| Crystal | Case | Functional | Remark | Result |
|---|---|---|---|---|
| free-standing HfO2 slab (parent phase: polar orthorhombic Pca21, orientation: (001), cation layers: 8) | polarized along c, with F⁻ adsorbates on the positive surface and fluorine substituted for oxygen on the negative, each at a coverage of 1 per 26 Å² | PBEsol on r2SCAN+rVV10 geometries | not checked against measurements | specific surface energy (mean of both faces, relative to the crystal and free HF and H2O at 0 K) 1.11 J/m²; total energy referenced to the monoclinic (P21/c) bulk crystal and isolated HF and H2O at T = 0 K 287.6 meV per cation; parent-crystal ΔE vs. bulk monoclinic (P21/c) 60.0 meV per cation; electron potential energy in vacuum outside the positive polar surface minus that outside the negative one -0.75 eV |
| free-standing (110) slab of monoclinic (P21/c) Hf0.5Zr0.5O2 with 8 cation layers | alternating Hf and Zr planes, +1.5% biaxial strain, clean surfaces | r2SCAN on r2SCAN+rVV10 geometries | not checked against measurements | specific surface energy (mean of both faces, relative to the equally strained crystal) 1.52 J/m²; total energy referenced to the zero-strain bulk monoclinic phase (space group P21/c) 477.7 meV per cation; energy of the equally strained parent crystal relative to the unstrained bulk monoclinic (P21/c) phase 9.6 meV per cation; magnitude of the vacuum-level step across the film 0.03 eV |
| free-standing (-111) slab of monoclinic (P21/c) ZrO2 with 5 cation layers | double-sided H2O adsorption, 5 per side per 44 Å² cell | one-shot HSE06 on r2SCAN+rVV10 orbitals and geometries | the same calculation in r2SCAN+rVV10 missed its lab check | specific surface energy (mean of both faces, relative to the crystal and free H2O at 0 K) -0.53 J/m²; average adsorption energy E_ads per H2O molecule, referenced to the clean slab (negative if favourable) -0.871 eV |